DFT-r2SCAN gives Sc2NiPt (Fm-3m) a λ_dip (reflectance) of 460 nm and a reflectance R(λ_dip) of 27 %.

DFT-r2SCAN gives TiTa3Nb3 (P21/m) a λ_dip (reflectance) of 560 nm and a reflectance R(λ_dip) of 45 %.

DFT-r2SCAN predicts that Ta2Ru3Rh3 (Pmmm) has a λ_dip (reflectance) of 680 nm and a reflectance R(λ_dip) of 55 %.

DFT-r2SCAN gives Sc2Pt9Sb (P4/mmm) a λ_dip (reflectance) of 660 nm and a reflectance R(λ_dip) of 53 %.

DFT-r2SCAN gives Zr2AuSb3 (P-4m2) a λ_dip (reflectance) of 570 nm and a reflectance R(λ_dip) of 42 %.

DFT-r2SCAN gives LaPdPt (Imma) a λ_dip (reflectance) of 540 nm and a reflectance R(λ_dip) of 50 %.

DFT-r2SCAN gives BaPd2As2 (P2_1/m) a λ_dip (reflectance) of 450 nm and a reflectance R(λ_dip) of 23 %.

DFT-r2SCAN gives Y2Ru5SnB2 (P4/mbm) a λ_dip (reflectance) of 530 nm and a reflectance R(λ_dip) of 38 %.

r2SCAN+rVV10 predicts that BaAg2AsSe4 (I222) has a λ_dip (reflectance) of 430 nm and a reflectance R(λ_dip) of 23 %.

DFT-r2SCAN predicts that Ag2Ta3TeS6 (Amm2) has a λ_dip (reflectance) of 530 nm and a reflectance R(λ_dip) of 32 %.

DFT-r2SCAN gives TiTaMoCo (F-43m) a λ_dip (reflectance) of 630 nm and a reflectance R(λ_dip) of 57 %.

DFT-r2SCAN gives Nb6AlTe (Pm-3) a λ_dip (reflectance) of 540 nm and a reflectance R(λ_dip) of 54 %.

DFT-r2SCAN gives Ba2SrCaAu (P4/mmm) a λ_dip (reflectance) of 400 nm and a reflectance R(λ_dip) of 43 %.

DFT-r2SCAN gives ScNi2Sn (P6_3/mmc) a λ_dip (reflectance) of 440 nm and a reflectance R(λ_dip) of 42 %.

DFT-r2SCAN gives Mg2Al3Si2 (C2/m) a λ_dip (reflectance) of 510 nm and a reflectance R(λ_dip) of 66 %.

DFT-r2SCAN gives Ca3Ni2Zn7 (R-3m) a λ_dip (reflectance) of 610 nm and a reflectance R(λ_dip) of 61 %.